Computed values

* shorted metal-ferroelectric-metal structure of Pca2_1 ZrO2(111) with Ru(0001) as top and bottom electrodes, 6 cation planes thick, hcp Ru strained to fit the film, abrupt single-domain model, polarization counted from cubic fluorite, with 1/2 F added for each outermost cation at its top interface, polarized toward the top interface, at the interface that the polarization points toward: r2SCAN+rVV10 (remark: not checked against measurements; the film became distorted at an interface; the film reconstructed here) number of contacts from film Zr to electrode Ru, normalized by interface area 24.1 per nm², minimum d(Zr–Ru) across the interface (film Zr, electrode Ru) 3.15 Å, avg. contact length, film Zr to electrode Ru 3.52 Å